Simulation summary

When a Zn atom (bonded to 4 O; 3.79 Å from the defect) at an O vacancy (charge 0; the missing O was bonded to 1 In, 1 Ga and 2 Zn; nearest metals Zn at 1.6 Å, Zn at 1.6 Å, In at 2.0 Å, Ga at 2.3 Å and Zn at 3.3 Å) in amorphous oxide with a metal composition of In:Ga:Zn = 2:1:3 is calculated with HSE06 on r²SCAN geometries (remark: such values missed their lab check; a learned potential made the glass), the nuclear quadrupole coupling constant C_Q of ⁶⁷Zn is 19.4 MHz.

We ran LAK on r²SCAN geometries on a Zn atom (bonded to 4 O; 2.94 Å from the defect) at an O vacancy holding one H (charge +1; as H on metal; the missing O was bonded to 1 Ga and 3 Zn; nearest metals Zn at 1.7 Å, Zn at 2.0 Å, Ga at 2.1 Å, Zn at 2.9 Å and Ga at 3.4 Å) in amorphous Ga-Zn-O with Ga:Zn = 1:1 (remark: such values missed their lab check; a learned potential made the glass) and found that its nuclear quadrupole coupling constant C_Q of ⁶⁷Zn is 25.7 MHz.

When a Zn atom (bonded to 4 O; to 5 O without the defect; 2.36 Å from the defect) at interstitial H (charge -1; as a hydroxyl; nearest metals Ga at 2.2 Å, Ga at 2.2 Å, Zn at 2.4 Å, Ga at 2.9 Å and Ga at 3.1 Å) in amorphous Ga-Zn-O with Ga:Zn = 2:1 is calculated with HSE06 on r²SCAN geometries (remark: such values missed their lab check; a learned potential made the glass; metals trap two of the electrons), the nuclear quadrupole coupling constant C_Q of ⁶⁷Zn is 23.4 MHz.

We ran LAK on r²SCAN geometries on a Zn atom (bonded to 4 O; 2.35 Å from the defect) at interstitial H (charge -1; as a hydroxyl; nearest metals Zn at 2.3 Å, Zn at 2.4 Å, Zn at 2.4 Å, In at 2.7 Å and Zn at 2.8 Å) in amorphous In-Zn-O with In:Zn = 1:3 (remark: such values missed their lab check; a learned potential made the glass; it may ionize in a larger cell; metals trap two of the electrons, and in HSE06 such forms are almost never as stable as charge +1; includes a lasting rearrangement of the glass) and found that its nuclear quadrupole coupling constant C_Q of ⁶⁷Zn is 18.9 MHz.

We ran LAK on r²SCAN geometries on a Zn atom (bonded to 5 O; 2.70 Å from the defect) at interstitial H (charge -1; as a hydroxyl; nearest metals Zn at 2.6 Å, Zn at 2.6 Å, Zn at 2.6 Å, Ga at 2.7 Å and Zn at 2.7 Å) in amorphous oxide with a metal composition of In:Ga:Zn = 1:3:6 (remark: such values missed their lab check; a learned potential made the glass; metals trap two of the electrons, and in HSE06 such forms are almost never as stable as charge +1; includes a lasting rearrangement of the glass) and found that its nuclear quadrupole coupling constant C_Q of ⁶⁷Zn is -14.5 MHz.

When a Zn atom (bonded to 4 O; 3.22 Å from the defect) at an O vacancy with two H 4.1 and 4.2 Å away (charge 0; as two H on metals; the missing O was bonded to 4 In; the metals nearest to the vacant site are In at 2.3 Å, In at 2.6 Å, In at 2.6 Å, In at 2.8 Å and Zn at 3.0 Å) in amorphous In-Zn oxide (In:Zn = 1:2) is calculated with LAK on r²SCAN geometries (remark: such values missed their lab check; a learned potential made the glass), the nuclear quadrupole coupling constant C_Q of ⁶⁷Zn is 43.2 MHz.

We ran r2SCAN meta-GGA on a Zn atom (bonded to 4 O at 1.93 to 2.04 Å) in amorphous Ga-Zn-O with Ga:Zn = 1:5 (quenched, defect-free, sample ID 6) (remark: such values missed their lab check; a learned potential made the glass) and found that its nuclear quadrupole coupling constant C_Q of ⁶⁷Zn is 20.3 MHz and its asymmetry parameter η of the electric field gradient tensor is 0.78.

When a Zn atom (bonded to 4 O at 1.94 to 2.09 Å) in amorphous oxide with a metal composition of In:Ga:Zn = 2:1:2 (quenched, defect-free, sample ID 5) is calculated with r2SCAN meta-GGA (remark: such values missed their lab check; a learned potential made the glass), the nuclear quadrupole coupling constant C_Q of ⁶⁷Zn is 19.2 MHz and the asymmetry parameter η of the electric field gradient tensor is 0.44.